optB88-vdW run on strontium disilicide (SrSi2) [P63mc] finished: DOS near E_F (about ±0.2 eV) = 0.127 states/eV per atom
MS-PBEl run on La2AgMg [Amm2], on the lattice of Sr2AgMg finished: DOS near E_F (about ±0.2 eV) = 1.896 states/eV per atom, average Fermi velocity = 1.664 10⁵ m/s
DFT-PBEsol run on rhombohedral antimony [R-3m], -1.5% equibiaxial strain in (10-10) finished: DOS near E_F (about ±0.2 eV) = 0.085 states/eV per atom, E_strain = 2.631 meV/atom, mean in-plane stress (negative in compression) = -1.041 GPa
DFT-PBEsol run on Sc2LiGa3 [P3m1] finished: DOS near E_F (about ±0.2 eV) = 0.336 states/eV per atom, G_H = 55.85 GPa, E_VRH = 134.1 GPa, stiffness matrix element C11 = 148.7 GPa, stiffness matrix element C12 = 48.91 GPa, stiffness matrix element C13 = 38.36 GPa
DFT-PBEsol run on Sn3GeSi2 [Imm2] finished: DOS near E_F (about ±0.2 eV) = 0.058 states/eV per atom, G_H = 33.85 GPa, E_VRH = 84.87 GPa, VRH Poisson's ratio = 0.254, Vickers hardness (empirical model) = 5.111 GPa, longitudinal wave speed c_L in a polycrystal = 4.578 km/s
optB86b-vdW run on Ti3NbCu2 [P4/mmm] finished: DOS near E_F (about ±0.2 eV) = 1.486 states/eV per atom
DFT-PBEsol run on ZrAuSn2 [P4/mmm] finished: DOS near E_F (about ±0.2 eV) = 0.494 states/eV per atom, average Fermi velocity = 5.538 10⁵ m/s, stiffness matrix element C11 = 116.6 GPa, stiffness matrix element C12 = 122.1 GPa, stiffness matrix element C13 = 87.31 GPa, stiffness matrix element C33 = 148.2 GPa
HSE12s run on HfTaWMo [Pm] finished: DOS near E_F (about ±0.2 eV) = 0.795 states/eV per atom, average Fermi velocity = 4.655 10⁵ m/s
DFT (LDA) run on CrIrTe [Cmcm] finished: DOS near E_F (about ±0.2 eV) = 0.407 states/eV per atom
DFT-HSE06 run on Mg2ZrPd [P4/mmm] finished: DOS near E_F (about ±0.2 eV) = 0.714 states/eV per atom
DFT (LDA) run on AgCu5 [R32] finished: DOS near E_F (about ±0.2 eV) = 0.329 states/eV per atom
DFT (LDA) run on Y2CrN [R-3m] finished: DOS near E_F (about ±0.2 eV) = 1.020 states/eV per atom, average Fermi velocity = 2.131 10⁵ m/s, near-E_F spin polarization = -17.08 %, maximum local spin moment = 3.573 Bohr magnetons